Calculated properties

When tetragonal Sr$_2$Au$_4$GeSb$_3$ (space group #115) is calculated with r2SCAN+rVV10, the E$_f$ is -0.55 eV/atom.